harmonic transition-state theory on rev-vdW-DF2 predicts that the reaction Al(N(CH3)2)Cl* → AlCl* + N(CH3)2* on Al-terminated θ-CuAl2(001) (remark: this method missed its lab check on barriers; the surface itself rearranges; a lower minimum than the products' lies just after the saddle) has a log10 of the backward rate constant in s⁻¹ (300 °C, per site at unit coverages) of 9.9.
HISS predicts that the Nᵢ defect in α-quartz SiO₂ (No. 154) (net spin 0 μB at charge +1 and 1 μB at charge 0) has a mass-weighted displacement ΔQ between the charge states (+1/0) of 1.85 amu^½ Å and a largest displacement of an atom between the charge states (+1/0) of 0.19 Å.
GGA-PBEsol predicts that Ruddlesden-Popper-type Ca₃Hf₂O₇ (stress-free, space group Cmc21, the ideal Ruddlesden-Popper cell's axes a ≤ b, single domain at 0 K and fixed strain) (remark: not checked against measurements) has a permittivity between fields of ±1 MV/cm (along b) of 23.0, a polarization induced by 1 MV/cm (along b, in the stiffer sense) of 1.93 μC/cm², an energy density stored at 1 MV/cm (along b, in the stiffer sense) of 0.97 J/cm³, a polarization induced by 1 MV/cm (along b, in the softer sense) of 1.96 μC/cm² and an energy density stored at 1 MV/cm (along b, in the softer sense) of 0.98 J/cm³.
RPBE//rev-vdW-DF2 gives splitting of chemisorbed AlHCl into adsorbed AlH and a chlorine adatom on Al-terminated RuAl(100) an activation barrier from the adsorbed reactant of 0.48 eV.
ωB97M-V//ωB97X-D3(BJ) predicts that the gas-phase ion-pair formation e⁻ + InH(OEt) → InH⁻ + OEt⁺ (rearranged) + e⁻ (remark: not checked against measurements) has a thermochemical threshold energy at 0 K of 7.77 eV.
rev-vdW-DF2 gives the Ir(CH₂CHCH₂)₂(CH₂CHCH)* → Ir(CH₂CHCH₂)₂* + CH₂CHCH* reaction on silicon-terminated IrSi(011) (axes b < a < c) (remark: this method missed its lab check) an activation barrier from the adsorbed reactant of 0.85 eV.
scalar-relativistic r²SCAN gives the isolated neutral S–Sc diatomic system (lowest electronic state found, positive if the Sc end is positive) a dipole moment (1.6 Å apart) of 2.72 D, a dipole moment (1.8 Å apart) of 3.69 D and a dipole moment (2 Å apart) of 4.63 D.
r²SCAN predicts that an In atom (bonded to 5 O; 2.63 Å from the defect) at an O vacancy (charge +2; the missing O was bonded to 1 In, 1 Ga and 2 Zn; nearest metals Zn at 1.9 Å, Ga at 2.4 Å, Zn at 2.5 Å, In at 2.6 Å and Ga at 3.4 Å) in glassy InGaZnO₄ (remark: not checked against measurements; a learned potential made the glass; includes a lasting rearrangement of the glass; without the cell's charged background, about 0.2 eV higher per unit of positive charge; with the core hole its sign may differ) has an initial-state In 1s binding-energy shift (relative to its element's mean in the defect-free film) of 0.70 eV and an initial-state In 1s binding-energy shift (relative to the same atom without the defect) of 0.35 eV.
LAK on r²SCAN geometries gives an O atom (bonded to 2 Ga and 1 Zn; 2.51 Å from the defect) at an O vacancy holding two H (charge 0; as two H on metals; the missing O was bonded to 1 In, 1 Ga and 2 Zn; nearest metals Zn at 1.7 Å, Ga at 1.9 Å, Zn at 2.3 Å, In at 2.4 Å and Zn at 3.5 Å) in amorphous 1:3:2 indium-gallium-zinc oxide (remark: such values missed their lab check; a learned potential made the glass) a quadrupole coupling C_Q of ¹⁷O of 3.82 MHz.
DD-PBE0 predicts that one added water molecule (whole or as two hydroxyls) in amorphous In-Ga oxide (In:Ga = 1:2) (at a site beside a void where it rests at charge 0 as two hydroxyls, with O bonded to Ga at 1.86 Å, Ga at 2.09 Å, and O bonded to Ga at 1.89 Å, Ga at 2.07 Å, Fermi level at the conduction band minimum, against water vapour) (remark: a learned potential made the glass; not checked against measurements, and a related check on crystals missed; without dispersion; one site in one model) has a formation energy (charge 0) of -0.93 eV.
HSE06 on r²SCAN geometries gives InP (F-43m) with Se on 3.7% of the P sites (7.3×10²⁰ cm⁻³) (periodic array of neutral dopants, at the undoped r2SCAN+rVV10 lattice, no spin-orbit coupling) (remark: not checked against measurements; the Fermi level is uncertain; the sampled k-points may miss some valleys) a Fermi level above the conduction band edge of 1.057 eV.
binary-encounter-Bethe (BEB) theory on Hartree-Fock orbitals with an ωB97M-V threshold gives gaseous MoO2H2 (name: dihydridodioxomolybdenum) (remark: not checked against measurements; Hartree-Fock's electronic state may differ from DFT's) a total electron-impact ionization cross section at 12 eV of 0.00340 Å², a total electron-impact ionization cross section at 15 eV of 0.360 Å², a total electron-impact ionization cross section at 20 eV of 1.84 Å², a total electron-impact ionization cross section at 30 eV of 4.19 Å², a total electron-impact ionization cross section at 50 eV of 6.27 Å² and a total electron-impact ionization cross section at 70 eV of 6.95 Å².